| crystal | space group | method | result | experimental value |
|---|---|---|---|---|
| Cu2(CH4N2S)(CN)2 | P21, no. 4 | r²SCAN | effective mass of electrons 0.83 mₑ | - |
| Mn2Pt5Ga | Pbam, no. 55 | r²SCAN | C11 320 GPa; C12 126 GPa; C13 165 GPa; C22 322 GPa; C23 175 GPa; C33 278 GPa | - |
| NaLiZnF4 | Cmcm, no. 63 | r2SCAN shifted to the HSE06 gap | refractive index extrapolated to infinite wavelength 1.38; electronic contribution to the dielectric constant 1.90; index of refraction at 589 nm 1.39; long-wavelength refractive-index anisotropy 0.018; birefringence at 589 nm 0.019; ν_d 86 | - |
| La6MgFe2 | Immm, no. 71 | r²SCAN | first-neighbor distance r(Fe–Fe) 2.31 Å; d_NN(La–Fe) 2.98 Å; d_NN(La–Mg) 3.27 Å | - |
| ZrCu3Ga | P21/m | r²SCAN | width of the hyperbolic region 0.00 eV; mean ε2 over 800–2500 nm (interband only, no Drude term) 43 | - |
| BaScZn4 | P6/mmm, no. 191 | r²SCAN | formation enthalpy -0.35 eV atom⁻¹ | - |
| Mg2GeO4 | Imma, no. 74 | r2SCAN + SOC | band gap E_g including spin-orbit coupling (r2SCAN) 3.81 eV | Mg2GeO4 (spinel, Fd-3m): optical gap = 5.1 eV (film, spectroscopic ellipsometry) |
| Cs2AgNpI6 | P-3m1, no. 164 | r2SCAN+rVV10 | saturation magnetization 0.11 T | - |
| CaGa6Te10 | C2, no. 5 | r2SCAN+rVV10 | energy above the hull (EAH) 0.0 meV per atom; atomization energy per atom 3.24 eV atom⁻¹; ρ 5.32 g/cm3; ΔH_f (incl. SOC) -0.558 eV atom⁻¹ | - |
| Ti4PtBi2 | I4/mcm, no. 140 | r²SCAN | local magnetic moment on Ti 0.78 Bohr magnetons; local magnetic moment on Pt 0.05 Bohr magnetons; local magnetic moment on Bi -0.08 Bohr magnetons | - |
| AgMnBrCl6 | C2, no. 5 | r2SCAN+U+rVV10 | main component V_zz of the EFG tensor at Br 127 ×10²¹ V/m²; Br quadrupolar asymmetry parameter η_Q 0.03; abs(C_Q) for Br 947 MHz; highest nuclear quadrupole resonance frequency of bromine 474 MHz | - |
| AgRhGeS4 | Imma, no. 74 | r²SCAN | pressure derivative of the band gap 11.6 meV/GPa; theoretical band-gap deformation potential dE_g/d ln V -1.12 eV; theoretical direct band gap deformation potential ∂E_g,dir/∂ln V -1.61 eV; bulk modulus B 95.8 GPa | - |